DFT results

| Formula | Symmetry | Functional | Remark | Energy by which the lowest direct gap exceeds the band gap with the DD-r2SCANH functional [eV] |
|---|---|---|---|---|
| GeSiC₂ | P3m1 | DD-r²SCANH with spin-orbit coupling | - | 1.68 |
| monoclinic LiVO3 | C2/c | DD-r²SCANH | - | 0.11 |
| zinc beryllium selenide (ZnBe₃Se₄) | I-42m | DD-r²SCANH with spin-orbit coupling | - | 0.00 |
| Zn₃InPTe₃ | R3m | DD-r²SCANH with spin-orbit coupling | - | 0.00 |
| LiGeBS₄ | I-4 | DD-r²SCANH with spin-orbit coupling | - | 0.41 |
| CsTl3Sn4S6 | P-1 | DD-r²SCANH with spin-orbit coupling | - | 0.01 |
| hexagonal Dy₂O₃ | - | DD-r²SCANH | 4f levels left out | 0.31 |
| terbium indium fluoride (TbInF₄) | Cm | DD-r²SCANH | 4f levels left out | 0.29 |